With BEEF-vdW on rev-vdW-DF2 geometries, we obtain for an ordered monolayer of the alkyne C20H38 (R-C≡CH → RCC* + ½ H2, R = octadecyl) on bare Ru(0001) substrate (5.29 molecules per nm², 1 per cell) (remark: not checked against measurements) an energy change per molecule on reaction of the gas with the uncoated surface (negative if energy is released) of -3.26 eV and a work function Φ of the uncoated substrate of 5.23 eV.
Calculations on the gas-phase reaction MoO2Br2 + SiH3OH → MoO2(OSiH3)Br + HBr (second reactant: a molecular model of a lone silanol, in its smallest model; surface modeled: silica) with CCSD(T)//ωB97X-D3(BJ) (remark: not checked against measurements) yield a heat of reaction ΔH at 298 K of 7.1 kJ/mol.
With ωB97M-V//ωB97X-D3(BJ), we obtain for the reaction CClI(g) → CI(g) + Cl(g) (remark: not checked against measurements) a ΔE$_{diss}$(0 K) of 3.46 eV.
With transition-state theory on HSE06-D3(BJ)//r2SCAN+rVV10 with a ωB97M-V cluster correction, we obtain for the etch step (*O)2SiF2 + HF(g) → (*O)SiF3 + *OH (HF breaking the Si-O back bond) on amorphous SiO$_{2}$ with a surface F coverage of 4.1 nm⁻² (at the Si that starts bonded to F at 1.56, F at 1.58, O at 1.60 and O at 1.61 Å, whose 1.61 Å bond breaks, 1.45 nm² cell) (remark: r2SCAN+rVV10 missed its lab check on barriers; one patch of a glass that a learned potential made; one site of one small amorphous model; the surface is metastable, as it has a lower form) a log₁₀ of the barrier-crossing rate (s⁻¹ per free site) from the gas phase at 25 °C and 1 Torr of -11.7, a log₁₀ of the barrier-crossing rate (s⁻¹ per free site) from the gas phase at 250 °C and 1 Torr of -5.7, a log₁₀ of the barrier-crossing rate (s⁻¹ per free site) from the gas phase at 600 °C and 1 Torr of -2.5, a log10 of the rate constant in s⁻¹ for passage from the adsorbed state through the TS at 25 °C of -5.2 and a log10 of the rate constant in s⁻¹ for passage from the adsorbed state through the TS at 250 °C of 2.1.
With optB88-vdW on rev-vdW-DF2 geometries, we obtain for an ordered monolayer of the phosphonic acid C12H24F3O3P (R-PO(OH)2 → RPO3H* + ½ H2, R = 12,12,12-trifluorododecyl) on bare Mo(110) substrate (4.77 molecules per nm², 1 per cell) (remark: not checked against measurements; noisy by about 0.05 eV) a work function Φ of the uncoated substrate of 4.85 eV.
With r²SCAN, we obtain for an O vacancy (charge +1; the missing O was bonded to 2 Ga and 1 Zn; nearest metals Ga at 1.8 Å, Zn at 2.0 Å, In at 2.5 Å, Ga at 3.0 Å and Zn at 3.2 Å) in amorphous mixed oxide of indium, gallium and zinc in the atomic proportions 2:3:1 (remark: not checked against measurements; a learned potential made the glass; it may ionize in a larger cell; this form is never the stable one in HSE06) a standard deviation σ of the entire In, Ga and H hyperfine pattern in ESR of 90.0 mT, a standard deviation of the complete electron paramagnetic resonance line shape from hyperfine coupling to all indium, gallium and hydrogen nuclei but the single largest contributor of 33.2 mT and a spin delocalization (participation ratio, fraction of the ~170-atom cell) of 0.039.
Calculations on the gas-phase ligand exchange ReF6 + Si2H6 → ReHF5 + SiH3SiH2F with transition-state theory with Eckart tunneling on r2SCAN-D4//ωB97X-D3(BJ) (remark: not checked against measurements; strong spin-orbit coupling is left out) yield a decadic logarithm of the reaction rate constant in cm³ per molecule per second at 100 °C in the high-pressure limit of -25.0, a decadic logarithm of the reaction rate constant in cm³ per molecule per second at 200 °C in the high-pressure limit of -22.8, a decadic logarithm of the reaction rate constant in cm³ per molecule per second at 300 °C in the high-pressure limit of -21.2 and a decadic logarithm of the reaction rate constant in cm³ per molecule per second at 400 °C in the high-pressure limit of -20.2.
With r2SCAN+rVV10, we obtain for a Pca2_1 Hf$_{0.5}$Zr$_{0.5}$O$_{2}$ (101) slab in vacuum (8 cation layers) (polar axis c, Hf and Zr in alternate planes, with 1 × (O replaced by 2 F) on each face per 37 Å² cell) (remark: not checked against measurements; it may have no barrier to the lower form; only metastable) a layer-resolved ECoN, cation layer 1 from the positive (P+) polar surface of 5.7, a layer-resolved ECoN, cation layer 2 from the positive (P+) polar surface of 6.4, a layer-resolved ECoN, cation layer 3 from the positive (P+) polar surface of 6.6, a layer-resolved ECoN, cation layer 4 from the positive (P+) polar surface of 6.5, a layer-resolved ECoN, cation layer 5 from the positive (P+) polar surface of 6.3 and a layer-resolved ECoN, cation layer 6 from the positive (P+) polar surface of 6.5.
Calculations on the reaction HfCl2* + F* + HCl(g) → HfCl3* + HF(g) at the added Hf atom (originally bonded to 6 F) on HfF4(100) with one added HfF4 unit (1.52 nm² cell) with HSE06-D3(BJ)//r2SCAN+rVV10 (remark: not checked against measurements) yield a ΔE of ligand uptake of 0.02 eV.
With HISS, we obtain for a Si dangling bond (backed by three Si) near the interface of SiO2 on Si(001) (model 3) (0.8 Å into the Si from interface 2, total charge +1, reaction: Si-H + H in a bond of the channel → bare Si + H2) (remark: one path at one site in one model; the H2 is bound to the site; the same calculation in HSE06 missed its lab check) a back-reaction barrier, E$_{b}$,rev of 0.43 eV.
Calculations on a free-standing (001) slab of monoclinic (P21/c) ZrO$_{2}$ with 6 cation layers (with 2 HCl taken up on each face per 27 Å² cell) with LDA on r2SCAN+rVV10 geometries (remark: not checked against measurements; sensitive to the arrangement of H) yield an absolute value of the vacuum-level discontinuity across the film of 0.01 eV.
Calculations on the reaction SiH2* → SiH* + H* on Ni-terminated δ-Ni2Si(100) (axes b < a < c) with rev-vdW-DF2 (remark: not checked against measurements) yield an energy change of the surface reaction, each species adsorbed on its own of 0.03 eV.